First-principles data

formula  case  functional  remark  result
surface reaction SiCl3N(C(CH3)(NCH3))(CH3)(ads) → Me-amd(ads) + SiCl3(ads) on RhSi(011) (MnP structure, Si termination, b < a < c)  Me-amd: N,N'-dimethylacetamidinate  harmonic transition-state theory on optB88-vdW//rev-vdW-DF2  the same calculation in rev-vdW-DF2 missed its lab check on barriers; a lower path, on which other bonds change too, may exist; only an estimate, as no saddle converged  log10 of the backward rate constant in site⁻¹ s⁻¹ at 300 °C and unit coverages -8.2; log10 of the reaction probability per incident gas molecule at 300 °C -5.2
elementary step CHOH* + * → COH* + H* on tetragonal MoSi2(112) with Si termination  -  harmonic transition-state theory on optB88-vdW//rev-vdW-DF2  the same calculation in rev-vdW-DF2 missed its lab check on barriers  log10 of the backward rate constant in site⁻¹ s⁻¹ at 300 °C and unit coverages 3.0
dissociation of adsorbed CH2OH into CHOH* and H* on Si-terminated TaSi2(10-12)  -  harmonic transition-state theory on RPBE//rev-vdW-DF2  the surface itself rearranges  log10 of the backward rate constant in site⁻¹ s⁻¹ at 300 °C and unit coverages 9.0
AlH(CH3)2Br(ads) → AlH(CH3)2(ads) + Br(ads) on Al-terminated γ-TiAl(110)  -  harmonic transition-state theory on r2SCAN+rVV10//rev-vdW-DF2  the same calculation in rev-vdW-DF2 missed its lab check on barriers; the barrier may be far too high, as the path may not begin at the reactant's lowest pose; an earlier saddle may be higher; the slab's lower magnetic state isn't used  log10 of the backward rate constant in site⁻¹ s⁻¹ at 300 °C and unit coverages 7.3
the reaction cyclo[CH(SiCl)CHCHCHCH]* → (Cp)* + SiCl* on Si-terminated C54-TiSi2(111)  -  harmonic transition-state theory on rev-vdW-DF2  this method missed its lab check on barriers; the surface itself rearranges  log10 of the backward rate constant in site⁻¹ s⁻¹ at 300 °C and unit coverages 6.3
reaction NbCp(CO)3* → NbCp(CO)2* + CO* on Si-terminated NbSi2(10-12)  -  harmonic transition-state theory on r2SCAN+rVV10//rev-vdW-DF2  the same calculation in rev-vdW-DF2 missed its lab check on barriers; the barrier may be too low, as DFT didn't follow the whole path; the barrier may be far too high, as the path may not begin at the reactant's lowest pose; an earlier saddle may be higher  log10 of the backward rate constant in site⁻¹ s⁻¹ at 300 °C and unit coverages 3.2
H abstraction from adsorbed cyclo[CH2CH2CH2CH2CH2CH2CH2CH2] giving adsorbed cyclo[CH2CH2CH2CH2CH2CH2CH2CH] and adsorbed H on Al-terminated θ-CuAl2(001)  -  harmonic transition-state theory on RPBE//rev-vdW-DF2  -  log10 of the backward rate constant in site⁻¹ s⁻¹ at 300 °C and unit coverages 2.8; log10 of the reaction probability per incident gas molecule at 300 °C -19.7
WBr5* + SiCl3* → WBr4* + SiBrCl3* on tetragonal WSi2(112) (Si termination)  -  harmonic transition-state theory on RPBE//rev-vdW-DF2  the surface itself rearranges; further bonds break past the saddle  log10 of the backward rate constant in site⁻¹ s⁻¹ at 300 °C and unit coverages 1.6
the reaction Al(CH3)2Cl* → Al(CH3)2* + Cl* on Al/Co-terminated CoAl(110)  -  harmonic transition-state theory on RPBE//rev-vdW-DF2  it probably has a faster way to split; no saddle was found on the path  log10 of the backward rate constant in site⁻¹ s⁻¹ at 300 °C and unit coverages 10.9; log10 of the reaction probability per incident gas molecule at 300 °C -0.3
the reaction Ru(cymene)(tmm)* → Ru(cymene)* + tmm* on Ru(0001)  cymene: p-cymene, tmm: trimethylenemethane  harmonic transition-state theory on RPBE//rev-vdW-DF2  the path may rise further; only an estimate, as no saddle converged  log10 of the backward rate constant in site⁻¹ s⁻¹ at 300 °C and unit coverages -23.7; log10 of the reaction probability per incident gas molecule at 300 °C -22.4
reaction SiClI3* → SiI3* + Cl* on Si-terminated ZrSi2(021) (axes c < a < b)  -  harmonic transition-state theory on RPBE//rev-vdW-DF2  the path may rise further; only an estimate, as no saddle converged  log10 of the backward rate constant in site⁻¹ s⁻¹ at 300 °C and unit coverages 0.7; log10 of the reaction probability per incident gas molecule at 300 °C -9.6
N–O bond cleavage in adsorbed NO, leaving N* and O*, on NiSi2(111) with Si termination  -  harmonic transition-state theory on optB88-vdW//rev-vdW-DF2  the same calculation in rev-vdW-DF2 missed its lab check on barriers  log10 of the backward rate constant in site⁻¹ s⁻¹ at 300 °C and unit coverages -2.3
H2(a) → 2 H(a), RhAl(110), Al/Rh termination  -  harmonic transition-state theory on optB88-vdW//rev-vdW-DF2  the same calculation in rev-vdW-DF2 missed its lab check on barriers; it probably has a faster way to split  log10 of the backward rate constant in site⁻¹ s⁻¹ at 300 °C and unit coverages 9.1; log10 of the reaction probability per incident gas molecule at 300 °C 0.0
reaction Al(hfac)(CH3)2* → Al(hfac)(CH3)* + CH3* on Rh(111)  hfac: hexafluoroacetylacetonate  harmonic transition-state theory on rev-vdW-DF2  this method missed its lab check on barriers; the barrier may be far too high, as the path may not begin at the reactant's lowest pose; the path may not begin at the reactant's pose  log10 of the backward rate constant in site⁻¹ s⁻¹ at 300 °C and unit coverages 4.9; log10 of the reaction probability per incident gas molecule at 300 °C 0.0
decomposition of surface-bound SiF2I2 to SiF2I* and I* on Ru/Si-terminated CsCl-type RuSi (110)  -  harmonic transition-state theory on r2SCAN+rVV10//rev-vdW-DF2  the same calculation in rev-vdW-DF2 missed its lab check on barriers; it probably has a faster way to split  log10 of the backward rate constant in site⁻¹ s⁻¹ at 300 °C and unit coverages -7.5; log10 of the reaction probability per incident gas molecule at 300 °C -0.1
SiHCl3* → SiCl3* + H* on Co/Si-terminated CoSi2(110)  -  harmonic transition-state theory on RPBE//rev-vdW-DF2  it probably has a faster way to split; no saddle was found on the path  log10 of the backward rate constant in site⁻¹ s⁻¹ at 300 °C and unit coverages 8.3; log10 of the reaction probability per incident gas molecule at 300 °C -5.5
the reaction H2O* + Cl* → HCl* + OH* on Al/Ni-terminated NiAl(110)  -  harmonic transition-state theory on RPBE//rev-vdW-DF2  -  log10 of the backward rate constant in site⁻¹ s⁻¹ at 300 °C and unit coverages 11.6
the reaction B2* → 2 B* on Al-terminated Al3Ti(110)  -  harmonic transition-state theory on optB88-vdW//rev-vdW-DF2  the same calculation in rev-vdW-DF2 missed its lab check on barriers; the surface itself rearranges; the saddle has no imaginary mode on a rigid slab; a lower path, on which other bonds change too, may exist  log10 of the backward rate constant in site⁻¹ s⁻¹ at 300 °C and unit coverages 9.1
reaction Co(tmeda)Cl2* → CoCl2* + tmeda* on Co(0001)  tmeda: tetramethylethylenediamine  harmonic transition-state theory on optB88-vdW//rev-vdW-DF2  the same calculation in rev-vdW-DF2 missed its lab check on barriers; a lower path, on which other bonds change too, may exist; the barrier may be far too high, as the path may not begin at the reactant's lowest pose; it probably has a faster way to split; only an estimate, as no saddle converged  log10 of the backward rate constant in site⁻¹ s⁻¹ at 300 °C and unit coverages -1.1; log10 of the reaction probability per incident gas molecule at 300 °C 0.0
*MoO(CH3)Cl2 → *Mo(CH3)Cl2 + *O over Mo(110)  -  harmonic transition-state theory on rev-vdW-DF2  this method missed its lab check on barriers; an earlier saddle may be higher; further bonds break past the saddle  log10 of the backward rate constant in site⁻¹ s⁻¹ at 300 °C and unit coverages 8.8
dissociation of adsorbed SiHI3 into adsorbed SiI3 and an adsorbed H atom on Si-terminated IrSi(011) (axes b < a < c)  -  harmonic transition-state theory on r2SCAN+rVV10//rev-vdW-DF2  the same calculation in rev-vdW-DF2 missed its lab check on barriers; the path may rise further; it probably has a faster way to split; only an estimate, as no saddle converged; a reactant or product has no intact minimum; further bonds break past the saddle  log10 of the backward rate constant in site⁻¹ s⁻¹ at 300 °C and unit coverages -3.4
Al/Ir-terminated IrAl(110): AlH3(N(CH3)3)* -> AlH3* + N(CH3)3*  -  harmonic transition-state theory on rev-vdW-DF2  this method missed its lab check on barriers; a bond is so stretched that an adsorbate may be little more than its pieces; it probably has a faster way to split  log10 of the backward rate constant in site⁻¹ s⁻¹ at 300 °C and unit coverages 7.9
SiH3F* → SiH2F* + H* on Ni/Si-terminated NiSi(111)  -  harmonic transition-state theory on RPBE//rev-vdW-DF2  no saddle was found on the path  log10 of the backward rate constant in site⁻¹ s⁻¹ at 300 °C and unit coverages 1.3; log10 of the reaction probability per incident gas molecule at 300 °C -5.6
the reaction SiH2F2* → SiH2F* + F* on Ir(211)  -  harmonic transition-state theory on rev-vdW-DF2  this method missed its lab check on barriers; a pose with a barely broken bond is lower; it probably has a faster way to split  log10 of the backward rate constant in site⁻¹ s⁻¹ at 300 °C and unit coverages 6.0
reaction Sc(MeCp)3* → Sc(cyclo[C(CH2)CHCHCHCH])(MeCp)2* + H* on Al/Sc-terminated Al3Sc(111)  -  harmonic transition-state theory on optB88-vdW//rev-vdW-DF2  the same calculation in rev-vdW-DF2 missed its lab check on barriers; a bond is so stretched that an adsorbate may be little more than its pieces  log10 of the backward rate constant in site⁻¹ s⁻¹ at 300 °C and unit coverages 1.4
the reaction H2O* + O* → 2 OH* on Si-terminated Mo3Si(110)  -  harmonic transition-state theory on optB88-vdW//rev-vdW-DF2  the same calculation in rev-vdW-DF2 missed its lab check on barriers  log10 of the backward rate constant in site⁻¹ s⁻¹ at 300 °C and unit coverages 8.8
reaction Ru(tmm)(CO)2* → Ru(CO)2* + tmm* on Al-terminated RuAl(100)  tmm: trimethylenemethane  harmonic transition-state theory on RPBE//rev-vdW-DF2  -  log10 of the backward rate constant in site⁻¹ s⁻¹ at 300 °C and unit coverages 5.8
CH3CH2CH3* → CH3CH2CH2* + H* on N/Ti-terminated TiN(100)  -  harmonic transition-state theory on RPBE//rev-vdW-DF2  -  log10 of the backward rate constant in site⁻¹ s⁻¹ at 300 °C and unit coverages 7.7; log10 of the reaction probability per incident gas molecule at 300 °C -20.3
surface reaction HCHO(ads) → CH2(ads) + O(ads) on ScSi(010) with mixed Sc/Si termination (c < a < b)  -  harmonic transition-state theory on optB88-vdW//rev-vdW-DF2  the same calculation in rev-vdW-DF2 missed its lab check on barriers; the program warned about an electronic state  log10 of the backward rate constant in site⁻¹ s⁻¹ at 300 °C and unit coverages -2.7
elementary step SiH3SiH2SiH2* + * → SiH3SiH2* + SiH2* on Si-terminated Mo5Si3(110)  -  harmonic transition-state theory on RPBE//rev-vdW-DF2  -  log10 of the backward rate constant in site⁻¹ s⁻¹ at 300 °C and unit coverages 0.4
the reaction Co(CO)(NO)* → Co(CO)* + NO* on Co/Si-terminated CoSi(100)  -  harmonic transition-state theory on r2SCAN+rVV10//rev-vdW-DF2  the same calculation in rev-vdW-DF2 missed its lab check on barriers; the energy of spin polarization is rev-vdW-DF2's; an earlier saddle may be higher; the slab's lower magnetic state isn't used  log10 of the backward rate constant in site⁻¹ s⁻¹ at 300 °C and unit coverages 10.7
reaction Ta(CH3)3Cl2* + AlCl3* → Ta(CH3)3Cl* + AlCl4* on the Al-terminated Al3Ta(110) surface  -  harmonic transition-state theory on RPBE//rev-vdW-DF2  the barrier may be too low, as DFT didn't follow the whole path  log10 of the backward rate constant in site⁻¹ s⁻¹ at 300 °C and unit coverages -1.1